Crystal & System & Functional & Remark & Result \\
\hline
gaseous GaMe2(OiPr) & name: isopropoxodimethylgallium & binary-encounter-Bethe (BEB) theory on G0W0 levels//ωB97X-D3(BJ) & not checked against measurements & electron-impact total ionization cross section (TICS) at 10 eV 0.0329 Å²; electron-impact total ionization cross section (TICS) at 12 eV 0.598 Å²; electron-impact total ionization cross section (TICS) at 15 eV 2.43 Å²; electron-impact total ionization cross section (TICS) at 20 eV 7.00 Å²; electron-impact total ionization cross section (TICS) at 30 eV 13.5 Å²; electron-impact total ionization cross section (TICS) at 50 eV 18.9 Å² \\
N vacancy with added H near the interface of SiO₂ on the polar faces of GaN & depth 3.9 Å in the GaN, Ga-polar (0001) face against SiO₂, interface 1 & HSE06 hybrid DFT & one site in one model; the passivant doesn't stay bonded at the defect; not checked against measurements & hydrogen binding energy relative to the interstitial 4.8 Å inside GaN, with the Fermi level at the valence band maximum of GaN (positive if bound) -0.21 eV; H binding energy, interstitial reference 4.8 Å into the GaN (positive = bound), E_F at the GaN midgap 0.83 eV \\